* α-AlF3(11-20), reaction Al* + 3 F* + Ga(NMe2)3(g) → Al vacancy + AlF2(NMe2)(g) + GaF(NMe2)2(g) at a top Al atom (originally bonded to 5 F), 1.39 nm² cell: ωB97M-V//r2SCAN+rVV10 (remark: r2SCAN+rVV10 missed its lab check on which materials etch) overall ΔE per removed atom 4.22 eV